DFT results

orthorhombic Co3 Fe2 Ni2 Pt1 (Pmmm, #47), -3% biaxial strain in the (001) plane / DFT (PBEsol) / distance from nickel to the furthest atom in its first coordination sphere 2.557 Å / (001) out-of-plane strain 3.683 %
orthorhombic As3 Co2 Ni2 P1 (Pmm2, #25), at 20 GPa / DFT (PBEsol) / distance from nickel to the furthest atom in its first coordination sphere 2.445 Å / relative volume change -8.735 %
MnCoNi2 (Pmmm) / DFT (PBEsol) (remark: not the ground state) / distance from nickel to the furthest atom in its first coordination sphere 2.526 Å
orthorhombic Co1 Mn1 Ni5 Pt1 (Pmmm, #47), -1% biaxial strain in the (001) plane / DFT (PBE) / distance from nickel to the furthest atom in its first coordination sphere 2.622 Å / (001) out-of-plane strain 0.748 %